crystal & symmetry & method & remark & excess enthalpy over a mechanical mixture of I-42m BaAg2GeS4 and I-42m BaAg2GeSe4 [meV/atom] \\
\hline
BaAg2GeSeS3 & Cm, #8 & SevenNet-l3i5 (machine-learned potential) & doubtful: the cell and its end members may not have kept one structure & 4.651 \\